Magnesium substituting for silicon complexed with carbon substituting for oxygen in α-quartz SiO₂ (P3₂21, no. 154) (most stable configuration of each charge state) was studied in HSE06 (remark: the spin is unsure; the supercell may bias an open shell's anisotropy; not checked against measurements), where its change in defect formation energy at -1.5% volumetric strain under hydrostatic deformation, charge state 0 equals -30 meV, its change in defect formation energy at +1.5% volumetric strain under hydrostatic deformation, charge state 0 equals 40 meV, its formation enthalpy change of the defect in charge state 0 with -2% equibiaxial strain in the (001) plane equals -172 meV, its formation energy at -1% strain under [100] uniaxial stress relative to the unstrained crystal, charge state 0, energetically most favourable orientation equals -145 meV and its formation energy at +1% strain under [100] uniaxial stress relative to the unstrained crystal, charge state 0, energetically most favourable orientation equals -75 meV.

Tellurium substituting for oxygen in B4 ZnO (most stable configuration of each charge state) was studied in HSE06 (remark: not checked against measurements), where its change in defect formation energy at -1.5% volumetric strain under hydrostatic deformation, charge state 0 equals 298 meV, its change in defect formation energy at +1.5% volumetric strain under hydrostatic deformation, charge state 0 equals -290 meV, its formation enthalpy change of the defect in charge state 0 with -2% equibiaxial strain in the (001) plane equals 397 meV, its formation enthalpy change of the defect in charge state 0 with +2% equibiaxial strain in the (001) plane equals -422 meV, its formation energy relative to the unstrained crystal at -1% strain under [100] uniaxial stress, defect charge 0 equals 56 meV and its formation energy relative to the unstrained crystal at +1% strain under [100] uniaxial stress, defect charge 0 equals -59 meV.